Calculated properties

| Crystal | Space group | Case | Method | Remark | Result |
|---|---|---|---|---|---|
| gas-phase reaction Li(OtBu) → Li + OtBu | - | - | PBE0-D3(BJ) | not checked against measurements | BDE_298 355.4 kJ mol⁻¹; reaction entropy ΔSr (298 K, 1 bar) 125 J/(mol K) |
| non-crystalline SiO2 | - | one NO molecule | transition-state theory on r2SCAN on r2SCAN+rVV10 geometries | not checked against measurements; a learned potential made the glass; the search can miss sites where the gas takes an electron or reacts; uncertain by an order of magnitude or more; a real film may be far more permeable | log10 P (P in mol m⁻¹ s⁻¹ Pa⁻¹, dilute gas, 25 °C, median of 5 cells) -29.5; log10 P (P in mol m⁻¹ s⁻¹ Pa⁻¹, dilute gas, 200 °C, median of 5 cells) -24.3; log10 P (P in mol m⁻¹ s⁻¹ Pa⁻¹, dilute gas, 400 °C, median of 5 cells) -21.6; log10 P (P in mol m⁻¹ s⁻¹ Pa⁻¹, dilute gas, 900 °C, median of 5 cells) -18.7 |
| interstitial H near the interface of Hf0.5Zr0.5O2/SiO2 on Si(001) | - | 6.5 Å into the Si from interface 1, the upper (001) face of Si against SiO2, bonded to 2 Si at charge +1, bonded to 1 Si at charge -1 | HISS | one site in one model; a metastable level in HSE06; its depth differs with its charge; the same calculation in HSE06 missed its lab check | (+1/0) charge transition level above the Si VBM 1.16 eV |
| interstitial H in amorphous In-Ga oxide (In:Ga = 1:2) | - | charge +1, as a hydroxyl whose O is bonded to Ga at 1.87 Å, Ga at 2.20 Å, Ga at 2.31 Å, with the next O 1.63 Å from H | r²SCAN | a learned potential made the glass; this method's wavenumbers just missed their lab check | harmonic O–H stretch wavenumber 2891 cm⁻¹; O–H bond distance 1.008 Å; Bader charge of the hydrogen atom 0.62 e |
| amorphous Si28B6P4O75 (BPSG, 3 B : 2 P : 14 Si) | - | reaction P=O + H2O → P(OH)-OH of one molecule with one P=O bond, at the bond site of the lowest-energy saddle point identified | r2SCAN on r2SCAN+rVV10 geometries | barely checked against measurements; the glass is a bond-switching model; probably about 0.2 eV too low, to judge by coupled cluster on molecules; a higher saddle may lie on the way | reaction barrier measured from the molecule's most stable state beside the bond 0.55 eV |
| reaction AlH2(Cp)* → AlH2* + (Cp)* on Al/Ir-terminated IrAl(110) | - | - | harmonic transition-state theory on r2SCAN+rVV10//rev-vdW-DF2 | the same calculation in rev-vdW-DF2 missed its lab check on barriers; a bond is so stretched that an adsorbate may be little more than its pieces; the barrier may be far too high, as the path may not begin at the reactant's lowest pose | log10 k_fwd (s⁻¹) at 200 °C -7.4; log10 k_fwd (s⁻¹) at 300 °C -3.9; log10 k_fwd (s⁻¹) at 400 °C -1.4; log10 of the reverse rate constant in s⁻¹ at 300 °C, per site at unit coverages -1.9 |
| the gas-phase dissociative ionization e⁻ + BMe2(OMe) → BMe2⁺ + OCH3 + 2 e⁻ | - | - | CCSD(T)//ωB97X-D3(BJ) | not checked against measurements | 0 K thermochemical threshold energy 11.97 eV |
| ion-pair production in the gas phase (e + RuOI2 → RuI2⁺ + O⁻ + e) | - | - | r2SCAN-D4//ωB97X-D3(BJ) | not checked against measurements; a ground state's spin is unsure | 0 K thermochemical threshold energy 11.78 eV |
| gas-phase reaction WF6(NMe3) → WF6 + NMe3 | - | - | r2SCAN-D4//PBE0-D3(BJ) | this method missed its lab check | BDE_298 45.7 kJ mol⁻¹ |
| the a fault with a vector of about [0.65 -0.65 0.5], which began as the antiphase boundary on (1 1 0) with displacement vector 1/2[1 -1 1] in CsCl-type OsAl | - | - | PBEsol + SOC + Landauer transport | the same calculation in r2SCAN missed its lab check on pure metals' clean boundaries; it slid to another displacement vector as it relaxed | resistance-area product 1.60 fΩ m²; electron reflection coefficient R (mean) 66.5 %; G/A (Landauer) 0.4155 ×10¹⁵ S/m² |
| monoclinic ZrO2 | P21/c | N on O's site, in its lowest form at each charge | DD-r2SCAN | not checked against measurements | ε(4+/2+) − Ev 1.75 eV; pressure dependence of the (+4/+2) level above EV, d(ET − EV)/dP -18 meV/GPa; d[EC − ε(+4/+2)]/dP 19 meV/GPa |
| amorphous InGaZnO4 (a-InGaZnO4) | - | Ga atom (bonded to 4 O; to 5 O without the defect; 3.95 Å from the defect) at an O vacancy (charge +2; the missing O was bonded to 1 In, 1 Ga and 1 Zn; nearest metals In at 2.2 Å, Ga at 2.4 Å, Zn at 2.7 Å, Zn at 2.8 Å and In at 3.2 Å) | LAK on r2SCAN geometries | such values missed their lab check; a learned potential made the glass | nuclear quadrupole coupling constant C_Q of ⁷¹Ga -13.6 MHz |
| Σ29 (730)[001] symmetric tilt grain boundary in bcc Mo | - | - | LAK + Landauer transport | the same calculation in r2SCAN missed its lab check | resistance-area product 1.17 fΩ m²; electron reflection coefficient R (mean) 58.0 %; G/A (Landauer) 0.4938 ×10¹⁵ S/m² |
| bare W(110) | - | reaction MoCl5 → MoCl4* + Cl* at a full inhibitor layer of diethyl sulfide (bound by Et2S → C2H5S* + C2H5*; 2.7 per nm²), less one molecule per cell,, 1.48 nm² cell | optB88-vdW//r2SCAN+rVV10 | not checked against measurements; the inhibitors move aside, over an unknown barrier | energy change of reaction from isolated reactants to adsorbed products -5.33 eV |
| amorphous indium zinc oxide with an atomic In:Zn ratio of 1:3 | - | H atom (neighbours Zn at 1.64 Å (which has 3 O), Zn at 1.75 Å (3 O); nearest O at 2.64 and 2.97 Å) at an O vacancy holding one H (charge +1; as H on metal; the missing O was bonded to 4 Zn; nearest metals Zn at 1.7 Å, Zn at 2.0 Å, Zn at 2.4 Å, Zn at 2.6 Å and Zn at 3.4 Å) | LAK on r2SCAN geometries | such values missed their lab check, which had only other elements; a learned potential made the glass; includes a lasting rearrangement of the glass | ²H quadrupole coupling constant C_Q 0.048 MHz; asymmetry ηQ of the quadrupole coupling tensor 0.70 |
| Si(NH2)2F–NHSiH3 in aqueous solution | - | before reaction begins at the bond denoted by the dash | B3LYP-D4/C-PCM | - | silicon–nitrogen separation along the bond to the leaving group 1.715 Å |
| the gas-phase reaction SiF3(OCH2CF3) → SiF3 + OCH2CF3 | - | - | a collision-limit estimate on CCSD(T)//PBE0-D3(BJ) | not checked against measurements | log10 of the upper limit to the high-pressure-limit rate constant (s⁻¹) at 200 °C -39.0; log10 of the upper limit to the high-pressure-limit rate constant (s⁻¹) at 300 °C -28.7; log10 of the upper limit to the high-pressure-limit rate constant (s⁻¹) at 400 °C -21.5 |
| wurtzite Al0.83Sc0.17N with 4.17% Y on the cation sublattice | - | stress-free, one Al38Sc8Y2N48 SQS, most favourable unconstrained ferroelectric reversal path identified in a cell of 48 f.u. | r2SCAN+rVV10 | not checked against measurements | switching barrier Eb 73.7 meV per formula unit |
| aqueous [MoF4(OH)(H2O)]⁻ | - | octahedral, triplet | ωB97M-V/SMD//B3LYP-D4 with 12 explicit outer waters | - | total intrinsic atomic orbital (IAO) charge on the outer waters -0.08 e |
| fluorosilicate glass (SiOF) with 7% F (modelled as Si36F8O68) | - | reaction Si-F + HF → Si-F + HF of one molecule with one Si-F bond, mean over 3 typical bonds | rev-vdW-DF2 on r2SCAN+rVV10 geometries | the same calculation in r2SCAN+rVV10 missed its lab check on reaction energies; the glass is a bond-switching model; an exchange, so it measures only a rearrangement of the glass | reaction energy ΔE (from the isolated molecule and bare glass, byproduct released as gas, negative if favorable) 0.00 eV |
| single gas-phase pair of neutral Sc and Zn atoms | - | putative electronic ground state | scalar-relativistic r2SCAN | - | energy of the next electron configuration found above the lowest at 2.4 Å separation 0.24 eV; energy of the next electron configuration found above the lowest at 2.6 Å separation 0.13 eV |
| CH3CHCHC adsorbed on Si-terminated ZrSi2(021) (axes c < a < b) | - | - | RPBE//rev-vdW-DF2 | the same calculation in rev-vdW-DF2 missed its lab check | formation energy ΔEf with respect to gaseous CH4 and H2 4.72 eV |
| scandium trialuminide (Al3Sc) | No. 221 | P bound to the Sc vacancy, P coordinated by 8 Al and 1 Sc, vacancy formation energy included, P referenced to P2 gas and removed Sc to elemental Sc | PBEsol on rescaled r2SCAN geometries | not checked against measurements | solution energy without ZPE correction 1.64 eV; solution energy including r2SCAN zero-point energy 1.66 eV |
| aqueous cleavage of the Hf-O bond of Hf(OH)3-OY(OH)2(H2O) (a cluster model of doped or mixed HfO2) by water | - | extra explicit H2O: 3, medium: pure water, reaction: hydrolysis | r2SCAN-D4/SMD//B3LYP-D4 | this method missed its lab check; the metal has fewer neighbors than in many solids, so may react far more easily than its film; the metal may hold too few waters; ωB97M-V's barriers on metals are below measured ones; forms with a further bridge, which can be much lower, were left out | Gibbs energy of activation at 25 °C taken as the largest increase from the reactants or any preceding minimum 53.7 kJ mol⁻¹; log10 of the Eyring rate constant per bond (s⁻¹) in pure water at 25 °C 3.4 |
| Si(100)-(2×1), with one H on each dimer atom, then modified (added HF: 1.7 per nm²) | - | recoil ejection of F from the surface, kick along the outward normal to the F atom, which has 1 F-Si bond to the surface and lies 0.13 Å below the highest atom, 1.18 nm² cell at 0 K | r²SCAN | Bader's method divides the host's own bonds unreliably | mean partial charge from Bader analysis on the silicon attached to it before momentum transfer 1.41 e |
| gas-phase dissociative ionization e⁻ + InMeBr2 → InMeBr + Br⁺ + 2 e⁻ | - | - | CCSD(T)//ωB97X-D3(BJ) | not checked against measurements | 0 K thermochemical threshold energy 15.09 eV |
| 5-atom Mo nanocluster on ML h-BN | - | minimum-energy configuration found, non-reacted with the surface | rev-vdW-DF2 | the same calculation in r2SCAN+rVV10 missed its lab check | binding energy per atom relative to isolated adatoms (positive = bound) 3.30 eV; reaction energy for cluster(N) → cluster(N−1) + isolated adatom, all adsorbed 4.48 eV; excess energy per atom relative to the bulk metal 3.20 eV; per-atom atomization energy of the supported cluster, to free atoms and the bare surface 3.56 eV; energy required to break up into separate 3- and 2-atom clusters on the surface 4.44 eV |
| CCHCHCHCCCH2CO* on Rh(211) | - | - | rev-vdW-DF2 | this method missed its lab check | energy of formation from CH4(g), H2O(g) and H2(g) 7.34 eV |
| gaseous ZrCl3(NMe2) | - | name: trichloro(dimethylamido)zirconium | PBE0-D3(BJ)//ωB97X-D3(BJ) | not checked against measurements | vertical ionization potential 9.05 eV; EA_vert 0.45 eV; adiabatic EA 1.02 eV; vertical electron detachment energy of the anion 1.63 eV |
| Al0.25Ga0.75N(0001) with an overlayer of Al2O3 | - | O atom (bonded to 3 Al at 1.70 to 2.01 Å; 2.6 Å from the defect's centre; 2.9 Å into the amorphous Al2O3 from the interface at the N face (000-1) of Al0.25Ga0.75N) at an O vacancy (charge 0; 1.1 Å into the amorphous Al2O3 from the interface at the N face (000-1) of Al0.25Ga0.75N) in a stack | HSE | one small model of the interface; the glass has partly ordered; atoms move off their sites | ground-state O partial charge from intrinsic atomic orbitals -0.91 e |
| amorphous mixed oxide of indium, gallium and zinc in the atomic proportions 5:1:6 | - | O atom (neighbours Zn at 1.94 Å (which has 4 O), Zn at 2.10 Å (5 O), In at 2.13 Å (4 O), In at 2.18 Å (5 O); 2.85 Å from the defect) at interstitial H (charge -1; as H on metal; nearest metals In at 1.9 Å, Zn at 1.9 Å, Zn at 3.0 Å, In at 3.1 Å and In at 3.3 Å) | HSE06 ΔSCF on r2SCAN geometries | not checked against measurements; a learned potential made the glass; usually not the lowest form at this charge; without the cell's charged background, about 0.2 eV higher per unit of positive charge | ΔEB(O 1s) with respect to the pristine-film O average -0.38 eV |
| gas-phase reaction BBr3(PMe3) → BBr3 + PMe3 | - | - | a collision-limit estimate on CCSD(T)//PBE0-D3(BJ) | not checked against measurements | log10 of the upper limit to the high-pressure-limit rate constant (s⁻¹) at 200 °C 2.5; log10 of the upper limit to the high-pressure-limit rate constant (s⁻¹) at 300 °C 5.3; log10 of the upper limit to the high-pressure-limit rate constant (s⁻¹) at 400 °C 7.3 |